First-principles data

detailed balance with unit sticking on r2SCAN+rVV10//rev-vdW-DF2 predicts that the Si-terminated C49-TiSi₂(021) slab (cell edges a < c < b) with adsorbed SiCl₄ (remark: the same calculation in rev-vdW-DF2 missed its lab check on binding energies) has a log10 of the desorption rate constant in s⁻¹ (200 °C) of 12.5, a log10 of the desorption rate constant in s⁻¹ (300 °C) of 12.9 and a log10 of the desorption rate constant in s⁻¹ (400 °C) of 13.2.